GGA-PBEsol run on Ti2MoN3 in P-3m1, at 5 GPa finished: calculated E_gap = 0.0 eV
vdW-DF run on zinc ruthenium phosphide (ZnRuP2) in R3m finished: calculated E_gap = 0.0 eV
HSEsol run on gadolinium lutetium oxide (GdLuO3) in P3m1 finished: calculated E_gap = 5.7 eV
HSE06@PBE run on ordered LiTa0.5Nb0.5O3 in R-3, +2.4% uniaxial strain along [1-100], other dimensions held finished: calculated E_gap = 4.6 eV
r²SCAN run on AuCu3Sn4 in P2/m finished: calculated E_gap = 0.0 eV
GGA-PBEsol run on zinc-blende ZnSe in F-43m, -2.4% uniaxial strain along [110] finished: calculated E_gap = 1.1 eV; vs experiment: unstrained ZnSe (F-43m): band gap 2.82 eV
GGA-PBEsol run on Cl2Li5N in R-3m, +0.75% uniaxial strain along [1-100] finished: calculated E_gap = 2.0 eV
r²SCAN run on schafarzikite-type CoO4Sb2 finished: calculated E_gap = 0.0 eV
HSE06@PBE run on ordered Cd0.25Zn0.75S0.25Te0.75 in Pm, +2% biaxial strain in the (001) plane, other dimensions held finished: calculated E_gap = 1.4 eV
PBE0 run on wurtzite indium(III) nitride finished: calculated E_gap = 1.3 eV; vs experiment: band gap 0.7 eV (wurtzite, 298 K, approximate)
GGA-PBE run on TiZr5N6 in C2/m finished: calculated E_gap = 0.0 eV
GGA-PBEsol run on Pb2ZrTiO6 in P4mm finished: calculated E_gap = 2.3 eV
HSE06@PBE run on ordered Hf0.5Zr0.5SiO4 in I-4m2, +3% uniaxial strain along [001], other dimensions held finished: calculated E_gap = 6.6 eV
HSE06@PBE run on ordered CdS0.1Se0.9 in Cm finished: calculated E_gap = 1.4 eV
HSE06@PBE run on AgAsO2 in C2/m finished: calculated E_gap = 3.0 eV
DFT-LDA run on ordered HgS0.5Te0.5 in R-3m finished: calculated E_gap = 0.0 eV